- AsTe (P-3m1), electrons: r²SCAN+SOC (remark: The undoped crystal's own electrons and holes change the coefficient by 10 μV/K or more up to 10²⁰ per cm³ at 300 K, up to 10²⁰ at 600 K and up to 10²⁰ at 900 K, and the second set's often at heavier doping and lower temperature too. Those values hang on the overlap, and on giving electrons and holes the same relaxation time. r2SCAN can close a real gap) Seebeck coefficient α for a doping density of 1e+18/cm³ at 900 K -40 uV/K, Seebeck coefficient α for a doping density of 1e+19/cm³ at 900 K -44 uV/K, Seebeck coefficient α for a doping density of 1e+20/cm³ at 900 K -82 uV/K
- monoclinic PtZrSi3 (P2/m): r²SCAN principal component of the electric field gradient at the platinum site -11.0 ×10²¹ V/m², ηQ(Pt) 0.85
- orthorhombic GaCo5Sc6 (Immm): r²SCAN+SOC anisotropy constant K 0.022 MJ/m³, MCA energy 0.0054 meV per magnetic atom
- hexagonal Fe2H3P3O9 (P6_3/m), at 600 K: r²SCAN+U intragranular κ_lat along the c axis (grain size 100 nm) 3.6 W/(m K)